First-principles data

Task: estimate the ωB97X-D3(BJ) result for the transition state of the gas-phase protolysis GeH3I + HI → GeH2I2 + H2 (singlet path).
Answer: imaginary frequency magnitude 760 cm-1, Ge–H bond length (additional bond between the reactants) 1.89 Å, Mayer bond order of the additional Ge–H bond between the two reactants 0.23 and q_Hirshfeld (first reactant fragment) 0.26 e

Task: estimate the ωB97X-V result for the transition state of the gas-phase abstraction Ru(CH2CHCHCH2)(PhEt) + O → Ru(cyclo[C(CHCH3)CHCHCHCHCH])(CH2CHCHCH2) + OH (triplet path; PhEt: ethylbenzene).
Answer: imaginary frequency magnitude 2117 cm-1, Ru–O bond length (additional bond between the reactants) 1.88 Å, Mayer bond order of the additional Ru–O bond between the two reactants 0.93, q_Hirshfeld (first reactant fragment) 0.38 e and spin density summed over the first reactant's atoms 1.56

Q: What does ωB97X-D3(BJ) give for the first-order saddle point along the gas-phase oxidative-addition pathway from RuCl2(CO)2 + CH3CH2I to Ru(C2H5)Cl2I(CO)2 (singlet path)?
A: The imaginary frequency magnitude is 246 cm-1, the Ru–C bond length (additional bond between the reactants) is 2.39 Å, the Mayer bond order of the additional Ru–C bond between the two reactants is 0.20, the Ru–H bond length (additional bond between the reactants) is 1.91 Å, the Mayer bond order of the additional Ru–H bond between the two reactants is 0.17 and the q_Hirshfeld (first reactant fragment) is -0.23 e.

Q: What does ωB97X-D3(BJ) give for the proton-transfer transition state of the gas-phase ligand exchange RhF6 + (CH3)3CNH2 → Rh((CH3)3CNH)F5 + HF (quartet path)?
A: The imaginary frequency magnitude is 176 cm-1, the q_Hirshfeld (first reactant fragment) is -0.35 e and the spin density summed over the first reactant's atoms is 2.06.

Task: estimate the ωB97X-D3(BJ) result for the first-order saddle point on the gas-phase protolysis pathway from Ta(OH)2I3 + H2O to Ta(OH)3I2 + HI (singlet path, step 2 of 2).
Answer: imaginary frequency magnitude 614 cm-1 and q_Hirshfeld (first reactant fragment) -0.03 e

Q: What does ωB97X-D3(BJ) give for the transition state of the gas-phase protolysis Ni(CH2CHCH2)Cp + CH3CH(CH3)OH → Ni(CH3CH(CH3)O)Cp + CH3CHCH2 (triplet path)?
A: The imaginary frequency magnitude is 1453 cm-1, the q_Hirshfeld (first reactant fragment) is 0.03 e and the spin density summed over the first reactant's atoms is 1.88.

Task: estimate the ωB97X-D3(BJ) result for the transition state of the gas-phase protolysis Nb(N(CH3)2)5 + H2O2 → Nb(N(CH3)2)4(OOH) + HN(CH3)2 (singlet path).
Answer: imaginary frequency magnitude 800 cm-1 and q_Hirshfeld (first reactant fragment) 0.12 e

Q: What does ωB97X-D3(BJ) give for the MoO2Cl2 + HBr → MoO(OH)BrCl2 addition transition state in the gas phase (singlet path)?
A: The imaginary frequency magnitude is 952 cm-1 and the q_Hirshfeld (first reactant fragment) is 0.17 e.

Task: estimate the ωB97X-D3(BJ) result for the transition state for the gas-phase silylation reaction Pt(CH3)2(CO)2 + Si2H6 → Pt(SiH3)(CH3)(CO)2 + SiH3CH3 (singlet path, step 2 of 2).
Answer: imaginary frequency magnitude 292 cm-1, Pt–Si bond length (additional bond between the reactants) 2.51 Å, Mayer bond order of the additional Pt–Si bond between the two reactants 0.43, C–Si bond length (additional bond between the reactants) 2.78 Å, Mayer bond order of the additional C–Si bond between the two reactants 0.25 and q_Hirshfeld (first reactant fragment) 0.16 e

Task: estimate the ωB97X-D3(BJ) result for the transition state of the gas-phase abstraction Ir(acac)(CO)2 + O → Ir(CH3C(O)CHC(CH2)O)(CO)2 + OH (triplet path, step 2 of 2; acac: acetylacetonate).
Answer: imaginary frequency magnitude 1638 cm-1, q_Hirshfeld (first reactant fragment) 0.12 e and spin density summed over the first reactant's atoms 0.52

Task: estimate the ωB97X-D3(BJ) result for the first-order saddle point on the gas-phase protolysis pathway from ZrCl2I2 + HI to ZrClI3 + HCl (singlet path).
Answer: imaginary frequency magnitude 475 cm-1 and q_Hirshfeld (first reactant fragment) -0.05 e

Q: What does ωB97X-D3(BJ) give for the transition state of the gas-phase ligand exchange Ti(N(CH3)2)2Cl2 + SiH2Cl2 → Ti(N(CH3)2)Cl3 + SiH2ClN(CH3)2 (singlet path, step 2 of 2)?
A: The imaginary frequency magnitude is 101 cm-1 and the q_Hirshfeld (first reactant fragment) is 0.13 e.

Task: estimate the ωB97X-D3(BJ) result for the first-order saddle point on the gas-phase protolysis pathway from IrCl3 + HCOOH to Ir(HCOO)Cl2 + HCl (triplet path).
Answer: imaginary frequency magnitude 131 cm-1, q_Hirshfeld (first reactant fragment) 0.08 e and spin density summed over the first reactant's atoms 1.87

Q: What does ωB97X-D3(BJ) give for the first-order saddle point on the gas-phase protolysis pathway from SiF4 + CH3CH(CH3)OH to SiF3OCH(CH3)2 + HF (singlet path)?
A: The imaginary frequency magnitude is 790 cm-1 and the q_Hirshfeld (first reactant fragment) is -0.24 e.

Task: estimate the ωB97X-D3(BJ) result for the transition state of the gas-phase oxygen transfer TaHCp2 + N2O → TaH(O)Cp2 + N2 (singlet path).
Answer: imaginary frequency magnitude 221 cm-1 and q_Hirshfeld (first reactant fragment) -0.07 e

Q: What does ωB97X-D3(BJ) give for the transition state of the gas-phase oxygen transfer Rh(MeCp) + N2O → RhO(MeCp) + N2 (triplet path)?
A: The imaginary frequency magnitude is 613 cm-1, the Rh–N bond length (additional bond between the reactants) is 2.26 Å, the Mayer bond order of the additional Rh–N bond between the two reactants is 0.34, the q_Hirshfeld (first reactant fragment) is 0.35 e and the spin density summed over the first reactant's atoms is 1.02.

Q: What does ωB97X-D3(BJ) give for the transition state of the gas-phase ligand exchange MoH2(EtCp)2 + SiH3N(CH3)2 → MoH(N(CH3)2)(EtCp)2 + SiH4 (singlet path)?
A: The imaginary frequency magnitude is 237 cm-1, the Mo–Si bond length (additional bond between the reactants) is 3.18 Å, the Mayer bond order of the additional Mo–Si bond between the two reactants is 0.16 and the q_Hirshfeld (first reactant fragment) is 0.23 e.

Task: estimate the ωB97X-D3(BJ) result for the saddle point for gas-phase formation of Ti(GeH2I)I3 from TiI4 and GeH2 by insertion (singlet path, step 2 of 2).
Answer: imaginary frequency magnitude 39 cm-1 and q_Hirshfeld (first reactant fragment) -0.07 e

Q: What does B3LYP-D4/C-PCM give for the first transition structure for scission of the Ti-O bond of TiF3-OTi(OH)3, a molecular model of TiO2, by the F⁻ ion in water (3 further explicit waters, etchant at 1 mol/L, a path on which the metal first binds the new group; at this point: Ti-F forms and H transfer)?
A: The imaginary frequency magnitude is 215 cm-1 and the length of the forming Ti–F bond is 2.493 Å.

Q: What does ωB97X-D3(BJ) give for the transition state of the gas-phase addition MoO2(acac)2 + HCHO → Mo(HCOO)(acac)2(OH) (triplet path, step 1 of 2; acac: acetylacetonate)?
A: The imaginary frequency magnitude is 409 cm-1, the O–C bond length (additional bond between the reactants) is 1.87 Å, the Mayer bond order of the additional O–C bond between the two reactants is 0.33, the q_Hirshfeld (first reactant fragment) is 0.01 e and the spin density summed over the first reactant's atoms is 1.66.

Q: What does ωB97X-D3(BJ) give for the proton-transfer transition state of the gas-phase ligand exchange ScCl3 + CH3C(O)OH → Sc(CH3C(O)O)Cl2 + HCl (singlet path)?
A: The imaginary frequency magnitude is 298 cm-1 and the q_Hirshfeld (first reactant fragment) is -0.01 e.

Q: What does ωB97X-D3(BJ) give for the transition state of the gas-phase protolysis RuO(OH)F3 + H2O → RuO(OH)2F2 + HF (singlet path)?
A: The imaginary frequency magnitude is 589 cm-1 and the q_Hirshfeld (first reactant fragment) is -0.05 e.

Q: What does ωB97X-D3(BJ) give for the transition state of the gas-phase protolysis MoCp2Cl2 + HCOOH → Mo(HCOO)CpCl2 + CpH (triplet path)?
A: The imaginary frequency magnitude is 1414 cm-1, the q_Hirshfeld (first reactant fragment) is 0.04 e and the spin density summed over the first reactant's atoms is 1.92.

Task: estimate the ωB97X-D3(BJ) result for the transition state of the gas-phase protolysis Pt(acac)2 + H2O2 → Pt(acac)(OOH) + Hacac (singlet path; Hacac: acetylacetone (enol), acac: acetylacetonate).
Answer: imaginary frequency magnitude 223 cm-1 and q_Hirshfeld (first reactant fragment) 0.00 e

Task: estimate the ωB97X-D3(BJ) result for the transition state of the gas-phase protolysis Al(CH3CH(CH3)O)(CH3)F + HF → Al(CH3CH(CH3)O)F2 + CH4 (singlet path).
Answer: imaginary frequency magnitude 593 cm-1 and q_Hirshfeld (first reactant fragment) -0.04 e

Task: estimate the ωB97X-D3(BJ) result for the transition state of the gas-phase ligand exchange WH2Cp2 + SiCl4 → WHCp2Cl + SiHCl3 (singlet path).
Answer: imaginary frequency magnitude 234 cm-1, W–Si bond length (additional bond between the reactants) 3.52 Å, Mayer bond order of the additional W–Si bond between the two reactants 0.13 and q_Hirshfeld (first reactant fragment) 0.52 e

Q: What does ωB97X-D3(BJ) give for the first-order saddle point on the gas-phase protolysis pathway from RhClI2 + HI to RhI3 + HCl (singlet path)?
A: The imaginary frequency magnitude is 557 cm-1 and the q_Hirshfeld (first reactant fragment) is -0.31 e.

Task: estimate the ωB97X-D3(BJ) result for the transition state of the gas-phase abstraction Sc(Me-amd)Cp2 + H → Sc(CH3NC(CH2)NCH3)Cp2 + H2 (doublet path; Me-amd: N,N'-dimethylacetamidinate).
Answer: imaginary frequency magnitude 1464 cm-1, q_Hirshfeld (first reactant fragment) 0.01 e and spin density summed over the first reactant's atoms 0.57

Task: estimate the ωB97X-D3(BJ) result for the transition state of the gas-phase ligand exchange Mo(C2H5)Cl3 + Zn(C2H5)2 → Mo(C2H5)2Cl2 + Zn(C2H5)Cl (triplet path).
Answer: imaginary frequency magnitude 100 cm-1, Cl–Zn bond length (additional bond between the reactants) 2.62 Å, Mayer bond order of the additional Cl–Zn bond between the two reactants 0.17, q_Hirshfeld (first reactant fragment) 0.04 e and spin density summed over the first reactant's atoms 1.91

Task: estimate the ωB97X-D3(BJ) result for the transition state of the gas-phase protolysis Hf(CH3O)4 + CH3SH → Hf(CH3O)3(CH3S) + CH3OH (singlet path).
Answer: imaginary frequency magnitude 960 cm-1 and q_Hirshfeld (first reactant fragment) 0.01 e

Task: estimate the ωB97X-D3(BJ) result for the transition state of the gas-phase reaction Hf(MeCp)2(CH3)2 + SiF(OH)(OSiH3)2 → Hf(OSiF(OSiH3)2)(MeCp)2(CH3) + CH4 (singlet path; second reactant: a molecular model of a silanol beside a fluoride; surface modeled: silica).
Answer: imaginary frequency magnitude 313 cm-1, Hf–H bond length (additional bond between the reactants) 2.29 Å, Mayer bond order of the additional Hf–H bond between the two reactants 0.14 and q_Hirshfeld (first reactant fragment) 0.05 e

Task: estimate the ωB97X-D3(BJ) result for the first-order saddle point on the gas-phase protolysis pathway from In(CH3)3 + H2O2 to In(CH3)2(OOH) + CH4 (singlet path).
Answer: imaginary frequency magnitude 1222 cm-1 and q_Hirshfeld (first reactant fragment) 0.13 e